{"formula": "Al12FeNi", "sg": "#38", "xc": "r²SCAN", "Curie–Weiss temperature [K]": 0.16}
{"formula": "CsMo2O8Tl", "sg": "#164", "xc": "r²SCAN", "electric field gradient Vzz at Cs [×10²¹ V/m²]": -5.50, "ηQ(Cs)": 0.00, "magnitude of CQ(Cs) [MHz]": 0.456, "highest ν_NQR(Cs) [MHz]": 0.098, "electric field gradient Vzz at Tl [×10²¹ V/m²]": -4.90, "ηQ(Tl)": 0.00}